Computed values

trirutile-type lithium hexafluoromolybdate(IV) [No. 136] was studied in r2SCAN+U+rVV10, where its ρ_calc equals 3.81 g/cm^3 and its energy above the lowest-energy combination of other phases equals -43 meV atom⁻¹.
B2 Fe1 Mn1 [No. 59] was studied in DFT (PBEsol), where its ρ_calc equals 6.98 g/cm^3, its energy above the lowest-energy combination of other phases equals 9 meV atom⁻¹ and its DOS at EF equals 0.68 per eV per atom.
Within r2SCAN+rVV10, Co1 La2 Sb3 [No. 129] is found to have a ρ_calc of 6.88 g/cm^3, an energy above the lowest-energy combination of other phases of 137 meV atom⁻¹, an E_coh per atom of 4.55 eV atom⁻¹ and a DOS at EF of 0.49 per eV per atom.
Within r2SCAN meta-GGA, B3 Pt1 Zr3 [No. 63] is found to have a ρ_calc of 8.78 g/cm^3, an energy above the lowest-energy combination of other phases of 63 meV atom⁻¹, an E_coh per atom of 6.87 eV atom⁻¹ and a DOS at EF of 0.34 per eV per atom.